{"compound": "NiCoFe2", "space_group": "R3m, no. 160", "system": "(11-20) surface plane, film 3.7 angstroms in thickness", "method": "r2SCAN+rVV10", "near-Fermi-level density of states (DOS, window half-width ≈ 0.2 eV) [states/eV per atom]": 0.742, "spin polarization P close to the Fermi level [%]": -62.63, "largest single-site spin moment (m_max) [μ_B]": 3.180}